Simulation summary

compound, symmetry, method, surface energy γ [J/m2]
MgMnO₃(0001) slab, R3̄, r²SCAN+U, 1.11